Formula	Symmetry	Method	Remark	Energy of mixing from In6GaAs3Sb4 and In6GaP3Sb4 in the Cm structure [meV/atom]
In6GaAs2PSb4	Cm, No. 8	LDA	doubtful: it includes the strain energy of another functional's geometry	-0.890